Computed values

Compound & Symmetry & Case & Functional & Remark & Result & experiment \\
\hline
ScIn3AlN5 & R3m & - & hybrid DFT (HSE06) & - & calculated VBM–CBM gap 1.48 eV & - \\
rhombohedral ordered Cd₀.₅Hg₀.₂₅Zn₀.₂₅S & R3m & uniaxial strain ε = +1% along [1-100] & hybrid DFT (HSE06) & - & lattice parameter a 4.108 Å; unit-cell edge length c 40.13 Å; D_calc 5.297 g/cc; average nearest-neighbor distance 2.474 Å; min. Cd–1NN distance 2.529 Å; maximum first-shell bond length around cadmium 2.547 Å & - \\
rhombohedral titanium gallium nitride Ti₂GaN & R-3m & - & DFT (r2SCAN) & - & lattice parameter a 2.992 Å; unit-cell edge length c 20.01 Å; D_calc 5.764 g/cc; average nearest-neighbor distance 2.254 Å; min. N–1NN distance 2.079 Å; maximum first-shell bond length around nitrogen 2.079 Å & Ti2GaN (hexagonal, P63/mmc): density 5.73 g/cm³ (from lattice parameters) \\
In2Ga2AlAs5 & I-4m2 & - & DFT (r2SCAN) & - & lattice parameter a 4.128 Å; unit-cell edge length c 29.29 Å; D_calc 5.129 g/cc; average nearest-neighbor distance 2.503 Å & - \\
monoclinic Sc₃AlGeO₈ & Cm & - & DFT-PBEsol & - & aggregate shear-wave velocity V_S 3.682 km/s; elastic Debye temperature θ_D 548.2 K & - \\
α-MgCl2 & R-3m & - & r2SCAN+D3(BJ) & doubtful & lattice thermal conductivity in the c direction at 300 K 1.519 W m⁻¹ K⁻¹ & - \\
tetragonal lithium bismuth fluoride LiBiF₄ & I4₁/amd & - & DFT-PBEsol & - & calculated minimum direct band gap 4.800 eV & - \\
rhombohedral perovskite potassium metaniobate & - & uniaxial strain ε = +1.5% along [11-20] & DFT (r2SCAN) & - & calculated minimum direct band gap 3.453 eV & - \\